Simulation summary

single Ru atom adsorbed on W(110) at a biaxial strain of −3% / RPBE (remark: the same calculation in r2SCAN+rVV10 missed its lab check on metal adatoms) / adsorption energy from the free atom (negative if bound): -6.128 eV
surface step Ir(CH3C(O)CC(CH3)O)(CO)2* → Ir(CO)2* + CH3C(O)CC(CH3)O* on the Ir(211) surface / rev-vdW-DF2 (remark: this method missed its lab check) / activation barrier from the adsorbed reactant: 0.37 eV
polar orthorhombic (Pca21) Hf0.5Zr0.5O2 with Ti on 6.25% of the cation sites, biaxially strained (-3%) (111) film, single Hf15Zr15Ti2O64 SQS, coherent polarization reversal, O-crossing path through Pbcm (cation planes traversed) / LDA (remark: not checked against measurements) / switching barrier: 101.0 meV per formula unit / energy of the reversed state relative to the start, with the dopants left in place: -3.4 meV per formula unit / spontaneous polarization (half the charge switched along c): 64.2 μC/cm²
Pb-doped monoclinic HfO2 (P21/c) with Pb on 3.12% of cation sites and charge-compensating vacancies on 1.56% of O sites, zero pressure, one Hf31PbO63 SQS / LDA / mean static permittivity (at fixed strain): 18.1 / lowest principal static permittivity (at fixed strain): 14.9 / middle principal static permittivity (at fixed strain): 18.9 / highest principal static permittivity (at fixed strain): 20.4
polar orthorhombic (Pca21) Hf0.5Zr0.5O2 with Ca on 6.25% of the cation sites and W on 6.25% of the cation sites, stress-free, one quasi-random Hf14Zr14Ca2W2O64 cell / LDA (remark: not checked against measurements) / mean optical permittivity: 5.43
reaction RuCp2(g) + 25 O3(g) → Ru(s) + 10 CO2(g) + 25 O2(g) + 5 H2O(g) / CCSD(T) with measured sublimation enthalpies / reaction enthalpy at 298 K: -93.04 eV
clean NiAl(110), Cl atom (bonded to Al and 2 Ni of the surface) of reacted SiMeCl3 (split into CH3Cl2Si (on Ni) and Cl (on Al and Ni)), adsorbed at an areal density of 1.08/nm² / RPBE ΔSCF on r2SCAN+rVV10 geometries (remark: not checked against measurements; other products may be lower) / core-level Cl 2p3/2 binding-energy shift (relative to Cl bonded to Si in gaseous SiMeCl3, after adding the adsorbate-free surface's work function): -2.64 eV
CH2CCH2 adsorbed on tetragonal MoSi2(110) with mixed Mo/Si termination / detailed balance with unit sticking on r2SCAN+rVV10//rev-vdW-DF2 (remark: the same calculation in rev-vdW-DF2 missed its lab check on binding energies) / log10 of the desorption rate constant in s⁻¹ (200 °C): -9.5 / log10 of the desorption rate constant in s⁻¹ (300 °C): -4.7 / log10 of the desorption rate constant in s⁻¹ (400 °C): -1.4
complex formed between HfCl4 and Si(CH3)(OSiH3)3 in the gas phase before they react to yield Hf(CH3)Cl3 and SiCl(OSiH3)3, singlet; second reactant: a molecular model of a methyl; surface modeled: a low-k organosilicate / ωB97X-D3(BJ) / Hf-Cl distance (bond that the reaction breaks): 2.34 Å / Hf-Cl Mayer bond order (bond that the reaction breaks): 1.05 / Si-C distance (bond that the reaction breaks): 1.83 Å / Si-C Mayer bond order (bond that the reaction breaks): 1.27 / Hf-C distance (bond that the reaction forms): 4.15 Å / Hf-C Mayer bond order (bond that the reaction forms): 0.00
initially bare wurtzite ZnO(10-10) after substitution of 0.7 O/nm² by S, reaction O(surface) + H2S(g) → S(surface) + H2O(g), 1.34 nm² surface cell / HSE06//r2SCAN+rVV10 (remark: not checked against measurements) / mean reaction energy (from zero up to this coverage): -1.24 eV
clean (110) surface of molybdenum, C atom (in C8H10O2Ru; bonded to 3 H and C; one of 2 alike) of reacted tricarbonyl(2,3-dimethylbutadiene)ruthenium (split into C8H10O2Ru (on Mo) and CO (on Mo)), adsorbed at an areal density of 0.89/nm² / r2SCAN ΔSCF on r2SCAN+rVV10 geometries (remark: not checked against measurements; other products may be lower; the hole is probably overscreened in this small cell; a charge-transfer final state, so the main line may lie higher) / core-level C 1s binding-energy shift (relative to C bonded to 3 H and C in gaseous Ru(dmbd)(CO)3, after adding the adsorbate-free surface's work function): -1.25 eV / final-state (screening) part of the C 1s shift (relative to C bonded to 3 H and C in gaseous Ru(dmbd)(CO)3, after adding the adsorbate-free surface's work function): -1.48 eV
gaseous AlMe(nPr), name: methyl(propyl)aluminium / binary-encounter-Bethe (BEB) theory on Hartree-Fock orbitals with an ωB97M-V threshold (remark: not checked against measurements) / electron-impact ionization rate coefficient (Maxwellian electrons, kT = 2 eV): 1.1e-15 m³/s / electron-impact ionization rate coefficient (Maxwellian electrons, kT = 3 eV): 5.4e-15 m³/s / electron-impact ionization rate coefficient (Maxwellian electrons, kT = 5 eV): 2.6e-14 m³/s / electron-impact ionization rate coefficient (Maxwellian electrons, kT = 10 eV): 1.2e-13 m³/s
regular Si-Si bond near the Si4O5N2/Si(001) interface, 1.0 Å into the Si from interface 1, total charge 0, reaction: Si-Si + HF → Si-F + H-Si / r2SCAN + harmonic transition-state theory (remark: one path at one site in one model; only H's modes are counted; no tunnelling; not checked against measurements) / kinetic isotope effect on the forward rate, hydrogen over deuterium (at 125 °C): 4.1 / kinetic isotope effect on the forward rate, hydrogen over deuterium (at 400 °C): 2.5 / kinetic isotope effect on the reverse rate, hydrogen over deuterium (at 125 °C): 2.0 / kinetic isotope effect on the reverse rate, hydrogen over deuterium (at 400 °C): 1.6
amorphous In-Ga-Zn oxide (In:Ga:Zn = 1:3:2), O atom (bonded to 2 In and 1 Ga at 1.80 to 2.09 Å), defect-free, quenched sample 4 / r2SCAN with semicore states (remark: such values missed their lab check; a learned potential made the glass) / quadrupole coupling C_Q of ¹⁷O: 4.39 MHz
As–Au pair (neutral atoms, isolated), head-on impact, CM-frame energies, lowest electronic state obtained / scalar-relativistic Hartree-Fock (remark: not checked against measurements) / distance of closest approach (at 1000 eV): 0.685 Å / distance of closest approach (at 3000 eV): 0.505 Å
hydroxylated (-111) surface of monoclinic HfO2 with 2.3 terminal and 2.3 bridging OH groups per nm², C atom (bonded to 2 O and C) of intact adsorbed EtCOOH, adsorbed at an areal density of 0.76/nm² / r2SCAN ΔSCF on r2SCAN+rVV10 geometries (remark: not checked against measurements; at best metastable, as a reacted form is lower; less sure, as electrons probably drifted into a level that the hole pulls down) / core-level C 1s binding-energy shift (relative to C bonded to 2 O and C in gaseous EtCOOH): -0.80 eV / final-state (screening) part of the C 1s shift (relative to C bonded to 2 O and C in gaseous EtCOOH): -1.69 eV
Al3Sc(111) slab with Al/Sc termination and a CN adsorbate layer, surface cell area 1.16 nm² / rev-vdW-DF2 (remark: not checked against measurements; the surface itself rearranges) / mean formation energy per adsorbate (0.9 per nm², against CH4(g), NH3(g) and H2(g)): 1.83 eV / mean formation energy per adsorbate (5.2 per nm², against CH4(g), NH3(g) and H2(g)): 2.11 eV
PhSH adsorbed on hydroxylated anatase TiO2(001), with 4.7 terminal OH per nm², molecularly adsorbed at 0.78 per nm² / ωB97M-V//r2SCAN+rVV10 (remark: not checked against measurements; the real surface's reconstruction is left out) / adsorption energy (negative if bound): -0.82 eV
the bcc Mo(110) / Pd3Si-terminated Fe2P-type Pd2Si(0001) junction, listed from the bottom up, matched at 21:4 surface cells, strained by up to 1.6%, each crystal's close-packed rows turned from the last one's by 14° / PBEsol + Landauer transport (remark: the same calculation in r2SCAN missed its lab check on sharp joins of pure metals; an idealized interface; may not be converged) / specific resistance: 2.37 fΩ m² / mean electron reflection probability (incident from the lower Mo): 78.3 % / mean electron reflection probability (incident from the upper Pd2Si): 46.0 % / Landauer conductance per area: 0.2622 ×10¹⁵ S/m²
an isolated pair of neutral Nb and Bi atoms, lowest electronic state found, spin-unrestricted / scalar-relativistic r2SCAN / net number of unpaired spins (0.4 Å apart): 2 / net number of unpaired spins (0.45 Å apart): 4 / net number of unpaired spins (0.6 Å apart): 0.00 / net number of unpaired spins (0.7 Å apart): 0.00 / net number of unpaired spins (0.8 Å apart): 0.00 / net number of unpaired spins (0.9 Å apart): 0.00
amorphous oxide with a metal composition of In:Ga:Zn = 2:2:1, O atom (of a hydroxyl; neighbours Ga at 1.83 Å (which has 4 O), In at 2.16 Å (6 O); H at 1.004 Å; 1.0 Å from the defect) at interstitial H (charge +1; as a hydroxyl; nearest metals Ga at 2.3 Å, Ga at 2.5 Å, Ga at 2.6 Å, In at 2.7 Å and In at 3.5 Å) / r²SCAN (remark: such values missed their lab check; a learned potential made the glass; includes a lasting rearrangement of the glass) / quadrupole coupling C_Q of ¹⁷O: 5.46 MHz / field-gradient asymmetry η: 0.61
the gas-phase dissociative ionization e⁻ + iPrCpH → C7H9⁺ (SMILES C[CH]C1=CC=CC1) + CH3 + 2 e⁻, parent molecule: 1-isopropylcyclopentadiene / CCSD(T)//ωB97X-D3(BJ) / thermochemical threshold energy at 0 K: 9.55 eV
OH-terminated α-cristobalite SiO2(101) with 4.9 single Si-OH groups per nm², band of the O-H stretch of hydrogen-bonded OH bonded to Si (2 modes per cell) at the reacting site before the step Hf-O-H* + ZrCl4 → Hf-O-ZrCl3* + HCl (earlier: HfCl4 binds at O-H and loses Cl as HCl, then H2O replaces the grafted group's Cl with OH, releasing HCl (three times)), cell area 1.6 nm² / r2SCAN+rVV10 (remark: such values missed their lab check in r2SCAN+rVV10) / harmonic wavenumber (intensity-weighted mean): 3338 cm-1 / harmonic wavenumber with D in place of H: 2438 cm-1
amorphous Si3N4 with 4.3×10¹⁴ cm⁻² NH2 and 4.3×10¹⁴ cm⁻² NH, reaction Ru(tmm)(CO)3 → Ru(tmm)(CO)2* + CO (Ru(tmm)(CO)3 = tricarbonyl(trimethylenemethane)ruthenium) at a full inhibitor layer of benzenethiol (bound by PhSH + NH2* → C6H5S* + NH3; 3.4 per nm²), less one molecule per cell,, 1.16 nm² supercell / HSE06-D3(BJ)//r2SCAN+rVV10 (remark: not checked against measurements; its edge-sharing tetrahedra may be unusually reactive; one patch of a glass that a learned potential made; the slab has a lower form) / reaction energy (from the separated reactants to the adsorbed products): 0.96 eV / reaction energy (from the separated reactants to the separated products): 1.13 eV